Relaxed structures from a DFT study of C on Si's site near the interface of SiO2 on the polar faces of 4H-SiC (model 3)

They can include metastable forms and reference structures, such as a clean host or a free molecule. Learned potentials proposed many of the starting structures, and made any amorphous part.

A periodic cell (C92H8O62Si118), relaxed in HSE06:
280
Lattice="11.0972 0 0 -0.4268 11.089 0 -0.2774 0.1456 26.3739" pbc="T T T"
C 4.073 4.474 0.625
C 3.241 7.526 0.604
C 8.043 0.791 0.692
C 5.023 1.531 0.731
C 7.119 3.77 0.692
C 5.456 9.667 0.702
C 10.119 3.008 0.759
C 1.147 5.172 0.765
C 9.281 5.969 0.801
C 6.287 6.716 0.773
C 0.315 8.162 0.815
C 8.512 9.006 0.83
C 0.174 0.094 0.906
C 1.912 1.994 0.903
C 2.267 10.545 0.974
Si 9.791 1.264 1.323
Si 6.736 2.031 1.329
Si 3.685 2.713 1.294
Si 8.836 4.244 1.336
Si 5.822 4.978 1.317
Si 2.84 5.748 1.282
Si 4.986 7.952 1.316
Si 4.133 10.918 1.337
Si 0.716 3.443 1.394
Si -0.115 6.435 1.381
Si 8.017 7.213 1.357
Si 1.987 8.703 1.411
Si 7.152 10.194 1.38
Si 10.24 9.456 1.45
C 1.612 0.535 1.594
C 1.61 0.545 3.159
C 9.715 1.278 3.221
C 6.721 2.025 3.213
C 3.721 2.768 3.193
C 8.843 4.239 3.226
C 5.845 4.981 3.204
C 2.872 5.734 3.188
C 8.005 7.218 3.239
C 4.997 7.943 3.208
C 7.154 10.164 3.248
C 4.167 10.891 3.225
C 0.732 3.504 3.261
C -0.109 6.455 3.261
C 2.03 8.659 3.28
C 10.165 9.42 3.306
Si 3.308 1.042 3.839
Si 8.431 2.513 3.849
Si 5.431 3.257 3.833
Si 2.449 4.005 3.839
Si 7.564 5.477 3.842
Si 4.571 6.217 3.838
Si 6.295 0.302 3.861
Si 0.325 1.77 3.858
Si 10.551 4.736 3.875
Si 1.597 6.943 3.881
Si 9.718 7.692 3.888
Si 6.712 8.433 3.854
Si 3.733 9.169 3.87
Si 0.768 9.916 3.895
Si 8.868 10.651 3.88
C 6.293 0.296 5.747
C 3.3 1.04 5.737
C 8.432 2.513 5.741
C 5.437 3.255 5.726
C 2.456 4.005 5.734
C 7.569 5.476 5.736
C 4.578 6.217 5.732
C 6.713 8.428 5.745
C 0.33 1.77 5.75
C 10.563 4.738 5.762
C 1.601 6.952 5.768
C 9.714 7.693 5.773
C 3.734 9.172 5.758
C 0.759 9.922 5.782
C 8.858 10.646 5.765
Si 1.604 0.553 6.399
Si 9.715 1.282 6.369
Si 6.719 2.023 6.354
Si 3.729 2.768 6.355
Si 0.753 3.505 6.37
Si 8.856 4.244 6.36
Si 5.858 4.984 6.351
Si 2.879 5.723 6.377
Si -0.103 6.463 6.392
Si 8.001 7.201 6.368
Si 5.007 7.936 6.372
Si 2.031 8.677 6.396
Si 10.142 9.42 6.396
Si 7.148 10.148 6.372
Si 4.157 10.897 6.369
C 9.717 1.28 8.246
C 6.717 2.019 8.232
C 3.727 2.768 8.238
C 8.866 4.249 8.238
C 5.857 4.986 8.234
C 8.008 7.203 8.249
C 1.601 0.554 8.29
C 0.756 3.508 8.262
C 2.877 5.724 8.263
C -0.095 6.475 8.278
C 5.003 7.934 8.257
C 2.027 8.678 8.287
C 10.145 9.421 8.29
C 7.153 10.14 8.255
C 4.154 10.895 8.253
Si 7.151 3.754 8.831
Si 10.986 0.058 8.922
Si 8.007 0.783 8.853
Si 4.998 1.536 8.864
Si 2.036 2.281 8.911
Si 10.143 3.002 8.867
Si 4.146 4.487 8.88
Si 1.175 5.236 8.905
Si 9.294 5.98 8.878
Si 6.303 6.713 8.864
Si 3.299 7.44 8.915
Si 0.325 8.197 8.939
Si 8.441 8.916 8.912
Si 5.438 9.66 8.876
Si 2.452 10.403 8.909
C 8.001 0.77 10.723
C 4.988 1.535 10.746
C 10.145 2.992 10.744
C 7.157 3.756 10.691
C 6.313 6.717 10.738
C 10.979 0.066 10.832
C 2.041 2.29 10.818
C 4.139 4.489 10.771
C 1.171 5.242 10.803
C 9.314 5.985 10.759
C 3.292 7.435 10.823
C 8.453 8.906 10.825
C 5.437 9.652 10.76
C 2.451 10.407 10.803
C 0.332 8.212 10.858
Si 6.718 2.021 11.269
Si 8.877 4.247 11.299
Si 5.869 4.986 11.293
Si 1.602 0.561 11.429
Si 9.662 1.294 11.418
Si 0.734 3.517 11.402
Si 8.019 7.159 11.427
Si 5.018 7.92 11.38
Si 7.151 10.14 11.375
Si 4.167 10.893 11.383
Si 3.756 2.78 11.46
Si 2.867 5.703 11.466
Si -0.09 6.48 11.455
Si 2.045 8.699 11.486
Si 10.146 9.44 11.507
C 6.713 2 13.077
C 8.906 4.26 13.119
C 5.852 4.992 13.106
C 7.138 10.114 13.249
C 1.603 0.597 13.311
C 9.606 1.307 13.342
C 0.705 3.526 13.281
C 8.025 7.11 13.35
C 5.025 7.885 13.252
C 4.189 10.889 13.267
C 3.793 2.788 13.438
C 2.861 5.682 13.425
C -0.063 6.495 13.373
C 2.08 8.729 13.421
C 10.153 9.467 13.466
Si 6.325 0.339 13.762
Si 0.235 1.803 13.828
Si 8.278 2.661 13.841
Si 6.739 8.355 13.826
Si 3.358 1.03 13.907
Si 5.647 3.306 13.87
Si 10.51 4.768 13.878
Si 7.533 5.268 13.861
Si 4.63 6.142 13.851
Si 2.385 3.919 14.027
Si 1.648 7.003 14.027
Si 9.711 7.69 14
Si 3.856 9.166 13.952
Si 8.775 10.666 13.984
Si 0.805 10.002 14.057
C 7.16 3.735 15.083
O 6.459 0.565 15.377
O 0.086 1.877 15.439
O 3.419 0.85 15.529
O 10.207 4.844 15.51
O 4.854 5.934 15.461
H 9.693 7.661 15.482
O 6.71 8.252 15.45
O 4.234 9.143 15.582
O 8.459 10.68 15.618
O 2.046 3.642 15.658
O 1.771 7.203 15.665
O 1.013 10.255 15.702
H 7.163 3.729 16.168
Si 7.115 11.101 16.441
Si 1.009 2.657 16.503
Si 5.556 8.74 16.473
Si 2.394 0.179 16.583
Si 10.516 4.895 17.094
Si 4.716 6.042 17.057
Si 1.868 6.765 17.22
O 1.699 1.458 17.319
O 6.303 9.946 17.258
O 7.921 1.182 17.468
O 0.002 3.44 17.496
O 0.595 5.879 17.492
O 3.182 5.883 17.477
O 5.224 7.526 17.485
O 5.51 4.854 17.786
O 2.716 10.549 17.806
O 9.335 5.502 18.027
O 1.832 7.855 18.413
Si 7.618 1.652 18.961
O 7.051 3.165 18.994
Si 5.745 4.096 19.192
Si 9.629 6.286 19.444
O 10.521 7.655 19.424
Si 2.587 10.543 19.419
O 4.488 3.175 19.628
O 6.54 0.678 19.69
Si 0.922 8.226 19.714
O 9.007 1.578 19.793
O 1.166 9.836 19.83
O 3.836 9.626 19.914
O 8.179 6.714 19.991
O 3.075 0.947 20.06
O 6.014 5.216 20.321
O 10.397 5.196 20.378
O 5.871 7.867 20.506
Si 3.859 2.186 20.758
Si 6.782 6.562 20.773
Si 4.776 8.938 21.034
O 1.368 7.635 21.166
Si 6.288 0.599 21.299
Si 9.065 1.674 21.4
O 5.037 1.545 21.668
O 2.936 3.064 21.746
O 5.585 10.158 21.746
O 9.42 3.178 21.814
Si 10.348 4.491 21.828
O 7.615 1.221 21.986
O 3.815 8.137 22.044
O 10.144 0.67 22.054
O 2.786 5.71 22.108
O 7.122 6.39 22.349
Si 2.469 7.289 22.302
O 0.696 4.138 22.426
Si 2.295 4.257 22.619
O 9.634 5.527 22.819
O 8.773 9.653 23.301
Si 8.242 6.001 23.436
Si 9.517 11.08 23.499
O 2.019 7.619 23.861
O 2.69 4.177 24.203
O -0.131 11.061 24.21
O 8.656 7.286 24.303
O 9.021 0.843 24.502
O 7.716 4.939 24.505
Si 8.079 8.757 24.455
O 5.249 4.121 24.641
O 6.475 8.657 24.586
O 7.14 2.445 24.686
O 3.971 9.104 24.691
O 5.944 11.125 24.704
O 4.038 6.393 24.8
Si 3.881 4.806 25.13
Si 3.156 7.741 25.066
Si 7.583 1.009 25.218
Si 6.735 3.887 25.215
Si 5.373 9.694 25.225
Si 0.821 0.413 25.665
O 8.591 9.432 25.826
O 1.363 1.963 25.851
O 1.737 10.598 25.923
H 4.73 1.653 26.008
H 9.894 3.167 26.037
H 0.813 5.305 26.042
H 9.037 6.13 26.086
H 6.03 6.862 26.053
H 0.041 8.34 26.093

A periodic cell (C92H8O62Si118, charge -1, net moment 1 μB), relaxed in HSE06:
280
Lattice="11.0972 0 0 -0.4268 11.089 0 -0.2774 0.1456 26.3739" pbc="T T T"
C 4.078 4.483 0.638
C 3.231 7.536 0.602
C 8.043 0.792 0.693
C 5.029 1.55 0.745
C 7.125 3.776 0.697
C 5.439 9.675 0.708
C 10.115 3.019 0.758
C 1.149 5.176 0.754
C 9.277 5.979 0.802
C 6.283 6.723 0.784
C 0.304 8.178 0.788
C 8.498 9.013 0.823
C 0.187 0.133 0.882
C 2.242 10.616 0.919
C 1.965 2.033 1.103
Si 9.807 1.273 1.306
Si 6.743 2.036 1.328
Si 3.684 2.72 1.317
Si 0.736 3.419 1.342
Si 8.846 4.249 1.33
Si 5.824 4.982 1.321
Si 2.836 5.756 1.278
Si 4.977 7.96 1.315
Si 4.114 10.94 1.33
Si -0.111 6.446 1.359
Si 8.016 7.224 1.359
Si 1.972 8.751 1.361
Si 10.242 9.494 1.416
Si 7.143 10.201 1.377
C 1.611 0.572 1.581
C 1.608 0.551 3.169
C 9.716 1.29 3.221
C 6.729 2.036 3.219
C 3.749 2.788 3.226
C 8.846 4.252 3.227
C 5.852 4.992 3.211
C 2.874 5.746 3.187
C -0.106 6.471 3.249
C 8.006 7.229 3.242
C 4.994 7.953 3.21
C 2.028 8.685 3.25
C 4.166 10.906 3.226
C 0.731 3.521 3.25
C 10.161 9.432 3.289
C 7.152 10.174 3.25
Si 3.307 1.058 3.837
Si 0.328 1.787 3.846
Si 8.44 2.523 3.843
Si 5.445 3.269 3.845
Si 2.449 4.012 3.83
Si 7.57 5.488 3.838
Si 4.573 6.226 3.833
Si 6.711 8.445 3.849
Si 6.294 0.315 3.855
Si 10.559 4.747 3.86
Si 1.6 6.964 3.858
Si 9.721 7.708 3.872
Si 3.728 9.185 3.856
Si 0.763 9.929 3.88
Si 8.871 10.664 3.867
C 6.296 0.307 5.748
C 3.304 1.05 5.742
C 0.333 1.783 5.749
C 8.438 2.524 5.743
C 5.448 3.267 5.74
C 2.459 4.017 5.735
C 7.574 5.487 5.738
C 4.582 6.226 5.733
C 6.715 8.438 5.745
C 10.567 4.752 5.758
C 1.606 6.967 5.756
C 9.717 7.705 5.766
C 3.734 9.182 5.753
C 0.76 9.93 5.777
C 8.861 10.656 5.761
Si 3.735 2.78 6.349
Si 5.864 4.995 6.349
Si 1.607 0.563 6.389
Si 9.721 1.292 6.36
Si 6.727 2.033 6.352
Si 0.756 3.517 6.361
Si 8.862 4.255 6.353
Si 2.881 5.735 6.366
Si -0.098 6.476 6.379
Si 8.006 7.212 6.36
Si 5.008 7.947 6.364
Si 2.032 8.689 6.385
Si 10.145 9.43 6.386
Si 7.152 10.159 6.364
Si 4.159 10.907 6.362
C 9.722 1.288 8.245
C 6.723 2.026 8.235
C 3.732 2.777 8.239
C 8.871 4.257 8.237
C 5.862 4.996 8.236
C 8.014 7.213 8.246
C 1.605 0.562 8.289
C 0.761 3.517 8.26
C 2.881 5.734 8.26
C -0.089 6.485 8.273
C 5.008 7.944 8.255
C 2.032 8.687 8.284
C 10.149 9.429 8.287
C 7.157 10.149 8.254
C 4.159 10.903 8.252
Si 8.013 0.79 8.85
Si 7.157 3.762 8.827
Si 10.991 0.066 8.916
Si 5.003 1.544 8.86
Si 2.04 2.29 8.904
Si 10.148 3.01 8.86
Si 4.151 4.496 8.874
Si 1.179 5.245 8.898
Si 9.301 5.988 8.87
Si 6.308 6.723 8.858
Si 3.303 7.449 8.908
Si 0.33 8.206 8.931
Si 8.447 8.925 8.906
Si 5.443 9.668 8.872
Si 2.458 10.411 8.904
C 8.007 0.776 10.723
C 4.994 1.541 10.746
C 10.15 2.998 10.742
C 7.163 3.762 10.69
C 6.319 6.724 10.736
C -0.112 0.073 10.83
C 2.047 2.296 10.816
C 4.145 4.496 10.77
C 1.177 5.248 10.8
C 9.321 5.992 10.755
C 3.298 7.441 10.822
C 8.459 8.913 10.823
C 5.444 9.658 10.76
C 2.458 10.414 10.803
C 0.339 8.219 10.855
Si 6.724 2.027 11.266
Si 8.883 4.254 11.293
Si 5.875 4.993 11.287
Si 1.609 0.567 11.425
Si 9.669 1.3 11.413
Si 0.74 3.523 11.396
Si -0.084 6.486 11.449
Si 8.026 7.166 11.42
Si 5.024 7.926 11.376
Si 7.157 10.146 11.373
Si 4.174 10.899 11.382
Si 3.762 2.786 11.456
Si 2.873 5.71 11.461
Si 2.052 8.705 11.481
Si 10.152 9.446 11.501
C 6.719 2.004 13.076
C 8.913 4.264 13.114
C 5.86 4.996 13.102
C 7.145 10.118 13.25
C 1.611 0.6 13.309
C 9.613 1.311 13.34
C 0.711 3.53 13.278
C 8.033 7.114 13.345
C 5.032 7.888 13.251
C 4.198 10.893 13.27
C 3.8 2.791 13.438
C 2.868 5.686 13.423
C -0.056 6.499 13.371
C 2.087 8.733 13.42
C 10.16 9.472 13.463
Si 6.334 0.344 13.767
Si 0.242 1.806 13.824
Si 8.286 2.666 13.837
Si 4.638 6.144 13.848
Si 6.747 8.358 13.823
Si 3.365 1.033 13.908
Si 5.655 3.311 13.867
Si 10.517 4.772 13.874
Si 7.54 5.273 13.856
Si 2.391 3.922 14.024
Si 1.656 7.007 14.025
Si 9.719 7.694 13.996
Si 3.864 9.168 13.952
Si 8.783 10.67 13.983
Si 0.812 10.005 14.055
C 7.168 3.74 15.08
O 6.477 0.573 15.382
O 0.095 1.874 15.435
O 6.72 8.247 15.446
O 3.425 0.847 15.531
O 10.211 4.843 15.505
O 4.864 5.927 15.458
H 9.699 7.664 15.478
O 4.245 9.138 15.583
O 8.47 10.68 15.618
O 2.05 3.642 15.656
O 1.781 7.203 15.663
O 1.018 10.257 15.7
H 7.171 3.733 16.164
Si 7.129 11.101 16.449
Si 1.014 2.656 16.5
Si 5.568 8.732 16.472
Si 2.4 0.177 16.586
Si 10.518 4.891 17.09
Si 4.73 6.027 17.056
Si 1.877 6.756 17.217
O 1.705 1.459 17.318
O 6.312 9.94 17.254
O 7.948 1.164 17.49
O -0.001 3.432 17.489
O 0.61 5.862 17.48
O 3.194 5.878 17.471
O 5.242 7.512 17.48
O 5.516 4.828 17.779
O 2.713 10.541 17.81
O 9.339 5.503 18.017
O 1.834 7.843 18.41
Si 7.647 1.632 18.991
O 7.07 3.145 18.998
Si 5.755 4.068 19.189
O 10.529 7.625 19.431
Si 2.59 10.524 19.427
Si 9.625 6.262 19.453
O 4.5 3.144 19.622
O 6.557 0.659 19.7
Si 0.929 8.2 19.722
O 9.029 1.546 19.829
O 1.171 9.812 19.834
O 3.84 9.603 19.908
O 8.174 6.701 19.985
O 3.082 0.928 20.065
O 6.013 5.2 20.305
O 10.371 5.15 20.369
O 5.867 7.847 20.508
Si 3.866 2.169 20.768
Si 6.779 6.541 20.775
Si 4.777 8.921 21.04
O 1.384 7.598 21.161
Si 6.301 0.582 21.312
Si 9.1 1.619 21.448
O 5.047 1.528 21.67
O 2.949 3.052 21.747
O 5.584 10.142 21.745
O 9.463 3.128 21.841
Si 10.356 4.463 21.837
O 7.621 1.209 21.997
O 3.813 8.127 22.049
O 10.146 0.579 22.091
O 2.822 5.687 22.108
O 7.113 6.349 22.345
Si 2.48 7.256 22.309
O 0.72 4.167 22.401
Si 2.309 4.238 22.638
O 9.63 5.524 22.796
O 8.567 9.605 23.239
Si 8.239 5.968 23.435
Si 9.471 10.937 23.52
O 2.014 7.584 23.858
O 2.713 4.182 24.212
O 8.601 7.258 24.313
O -0.277 10.599 24.306
Si 7.976 8.716 24.444
O 8.989 0.784 24.472
O 7.745 4.881 24.488
O 5.264 4.14 24.649
O 6.375 8.592 24.597
O 7.109 2.413 24.696
O 3.908 9.128 24.702
O 5.932 11.096 24.704
O 4.045 6.401 24.811
O 0.729 2.012 25.072
Si 3.891 4.811 25.144
Si 3.143 7.735 25.069
Si 7.581 0.977 25.215
Si 6.743 3.865 25.221
Si 5.327 9.686 25.232
Si 0.715 0.518 25.51
O 8.494 9.415 25.8
O 1.744 10.856 25.891
H 4.718 1.677 26.022
H 9.935 3.135 26.037
H 0.828 5.31 26.029
H 9.025 6.14 26.087
H 6.024 6.865 26.064
H 0.014 8.374 26.065

A periodic cell (C92H8O62Si118, charge -2), relaxed in HSE06:
280
Lattice="11.0972 0 0 -0.4268 11.089 0 -0.2774 0.1456 26.3739" pbc="T T T"
C 4.065 4.482 0.646
C 3.23 7.538 0.602
C 8.023 0.801 0.704
C 10.12 3.022 0.75
C 7.115 3.783 0.705
C 5.442 9.676 0.702
C 5.017 1.562 0.757
C 1.144 5.178 0.759
C 9.273 5.986 0.803
C 6.276 6.723 0.782
C 0.299 8.176 0.799
C 8.479 9.014 0.842
C 0.194 0.128 0.87
C 2.251 10.624 0.912
C 1.948 2.035 0.971
Si 9.8 1.272 1.281
Si 6.728 2.042 1.333
Si 3.611 2.703 1.299
Si 0.777 3.386 1.323
Si 8.845 4.25 1.323
Si 5.809 4.981 1.32
Si 2.83 5.756 1.276
Si 4.976 7.967 1.308
Si 4.119 10.949 1.322
Si -0.113 6.445 1.362
Si 8.007 7.228 1.357
Si 1.97 8.756 1.353
Si 10.228 9.488 1.42
Si 7.133 10.209 1.386
C 1.616 0.605 1.548
C 1.608 0.555 3.152
C 9.718 1.291 3.21
C 6.726 2.043 3.228
C 3.751 2.791 3.232
C 8.844 4.255 3.227
C 5.847 4.997 3.215
C 2.87 5.749 3.19
C 8.001 7.231 3.247
C 4.992 7.957 3.211
C 2.027 8.69 3.248
C 4.164 10.91 3.226
C 0.723 3.527 3.251
C -0.11 6.473 3.255
C 10.158 9.436 3.297
C 7.145 10.181 3.263
Si 3.301 1.067 3.824
Si 0.333 1.791 3.828
Si 8.44 2.524 3.834
Si 5.435 3.271 3.842
Si 2.445 4.007 3.82
Si 7.566 5.489 3.834
Si 4.569 6.229 3.83
Si 6.708 8.449 3.847
Si 3.726 9.191 3.85
Si 6.289 0.322 3.855
Si 10.559 4.746 3.856
Si 1.597 6.967 3.852
Si 9.718 7.711 3.87
Si 0.764 9.941 3.869
Si 8.868 10.67 3.862
C 3.302 1.053 5.741
C 0.332 1.785 5.745
C 8.439 2.527 5.742
C 5.449 3.272 5.745
C 2.457 4.021 5.736
C 7.573 5.49 5.74
C 4.581 6.23 5.735
C 6.713 8.441 5.748
C 6.293 0.312 5.754
C 10.564 4.756 5.762
C 1.604 6.971 5.758
C 9.715 7.709 5.77
C 3.733 9.186 5.753
C 0.76 9.933 5.777
C 8.859 10.66 5.763
Si 6.726 2.038 6.349
Si 3.733 2.783 6.341
Si 8.861 4.258 6.349
Si 5.863 4.998 6.347
Si 1.606 0.567 6.382
Si 9.722 1.296 6.354
Si 0.755 3.519 6.352
Si 2.879 5.737 6.361
Si -0.1 6.479 6.375
Si 8.004 7.215 6.357
Si 5.006 7.95 6.361
Si 2.03 8.693 6.38
Si 10.145 9.434 6.38
Si 7.15 10.164 6.36
Si 4.156 10.912 6.358
C 9.722 1.292 8.245
C 6.724 2.03 8.238
C 3.732 2.78 8.239
C 8.871 4.26 8.239
C 5.862 5 8.24
C 8.014 7.215 8.249
C 1.605 0.565 8.29
C 0.76 3.52 8.26
C 2.88 5.737 8.261
C -0.09 6.488 8.275
C 5.007 7.947 8.258
C 2.031 8.691 8.285
C 10.149 9.433 8.288
C 7.157 10.152 8.256
C 4.159 10.906 8.255
Si 8.014 0.793 8.848
Si 7.157 3.765 8.826
Si 10.992 0.069 8.913
Si 5.003 1.548 8.857
Si 2.04 2.293 8.901
Si 10.148 3.013 8.858
Si 4.15 4.498 8.871
Si 1.179 5.247 8.895
Si 9.301 5.991 8.868
Si 6.307 6.726 8.857
Si 3.303 7.452 8.906
Si 0.33 8.209 8.929
Si 8.447 8.928 8.904
Si 5.443 9.672 8.87
Si 2.457 10.415 8.902
C 8.008 0.778 10.725
C 4.996 1.544 10.748
C 10.151 3.001 10.743
C 7.165 3.764 10.693
C 6.32 6.727 10.738
C -0.111 0.075 10.832
C 2.047 2.299 10.818
C 4.146 4.498 10.771
C 1.178 5.251 10.802
C 9.322 5.994 10.757
C 3.299 7.444 10.824
C 8.46 8.916 10.825
C 5.445 9.661 10.763
C 2.459 10.416 10.805
C 0.34 8.221 10.858
Si 6.725 2.029 11.266
Si 8.885 4.257 11.293
Si 5.876 4.995 11.286
Si 1.61 0.57 11.424
Si 9.67 1.302 11.412
Si 0.741 3.526 11.396
Si -0.082 6.489 11.45
Si 8.027 7.169 11.419
Si 5.025 7.928 11.376
Si 7.158 10.149 11.373
Si 4.176 10.902 11.383
Si 3.763 2.788 11.454
Si 2.874 5.712 11.46
Si 2.053 8.708 11.481
Si 10.153 9.449 11.501
C 6.721 2.006 13.078
C 8.916 4.267 13.117
C 5.862 4.998 13.102
C 1.613 0.603 13.31
C 9.615 1.314 13.342
C 0.713 3.532 13.28
C 8.035 7.117 13.346
C 5.035 7.889 13.253
C 7.147 10.121 13.253
C 4.202 10.895 13.273
C 3.802 2.793 13.439
C 2.871 5.687 13.425
C -0.053 6.501 13.374
C 2.09 8.735 13.423
C 10.162 9.475 13.467
Si 6.337 0.347 13.772
Si 0.245 1.808 13.825
Si 8.288 2.668 13.838
Si 6.749 8.36 13.823
Si 3.368 1.035 13.909
Si 5.657 3.313 13.867
Si 10.519 4.775 13.879
Si 7.543 5.275 13.857
Si 4.641 6.144 13.851
Si 2.394 3.924 14.025
Si 1.66 7.008 14.029
Si 9.721 7.696 13.997
Si 3.868 9.17 13.955
Si 8.784 10.673 13.988
Si 0.816 10.008 14.057
C 7.17 3.742 15.081
O 6.484 0.58 15.388
O 0.098 1.875 15.436
O 6.725 8.248 15.447
O 3.429 0.85 15.532
O 10.214 4.845 15.511
O 4.871 5.923 15.46
H 9.7 7.666 15.479
O 4.251 9.138 15.585
O 8.471 10.685 15.623
O 2.053 3.641 15.657
O 1.792 7.204 15.666
O 1.024 10.259 15.702
H 7.173 3.734 16.165
Si 1.016 2.656 16.502
Si 5.574 8.731 16.475
Si 7.133 11.108 16.461
Si 2.407 0.178 16.59
Si 10.526 4.892 17.099
Si 4.745 6.019 17.061
Si 1.89 6.756 17.221
O 1.709 1.46 17.318
O 6.315 9.94 17.254
O 7.953 1.162 17.509
O 0.003 3.43 17.491
O 0.628 5.853 17.476
O 3.207 5.876 17.474
O 5.254 7.507 17.478
O 5.531 4.818 17.779
O 2.724 10.547 17.812
O 9.356 5.503 18.031
O 1.844 7.844 18.409
Si 7.672 1.622 19.023
O 7.097 3.142 19.011
Si 5.781 4.065 19.198
O 10.544 7.626 19.424
Si 2.604 10.528 19.433
Si 9.629 6.272 19.469
O 4.522 3.147 19.631
O 6.565 0.66 19.717
Si 0.94 8.204 19.727
O 9.053 1.51 19.848
O 1.184 9.816 19.829
O 3.847 9.599 19.905
O 8.172 6.731 19.963
O 3.105 0.932 20.067
O 6.031 5.213 20.296
O 10.349 5.171 20.41
O 5.868 7.857 20.493
Si 3.888 2.171 20.781
Si 6.788 6.56 20.772
Si 4.784 8.926 21.046
O 1.398 7.596 21.156
Si 6.327 0.584 21.338
Si 9.153 1.566 21.482
O 5.068 1.537 21.684
O 2.954 3.056 21.743
O 9.465 3.108 21.831
O 5.575 10.147 21.755
Si 10.331 4.45 21.869
O 7.648 1.2 22.007
O 3.82 8.12 22.043
O 10.226 0.569 22.101
O 2.825 5.683 22.111
O 7.124 6.37 22.333
Si 2.487 7.255 22.315
O 0.713 4.173 22.407
Si 2.303 4.238 22.637
O 9.603 5.482 22.854
O 8.621 9.786 23.253
Si 8.229 6.033 23.463
Si 9.727 11.099 23.676
O 2.024 7.584 23.857
O 2.685 4.161 24.217
O 0.252 1.253 24.313
O 8.628 7.351 24.264
Si 8.041 8.846 24.39
O 8.97 0.786 24.53
O 7.667 4.992 24.535
O 6.418 8.666 24.533
O -0.386 10.056 24.555
O 7.145 2.458 24.694
O 5.233 4.105 24.657
O 3.932 9.11 24.7
O 5.867 11.161 24.721
O 4.032 6.379 24.807
Si 3.153 7.73 25.072
Si 7.568 0.997 25.214
Si 6.726 3.889 25.228
Si 3.87 4.792 25.158
Si 5.351 9.703 25.211
Si 0.666 0.215 25.473
O 8.434 9.452 25.838
O 1.787 10.861 25.869
H 4.71 1.686 26.034
H 9.9 3.151 26.026
H 0.824 5.33 26.034
H 9.022 6.16 26.088
H 6.028 6.875 26.062
H -0.016 8.379 26.076
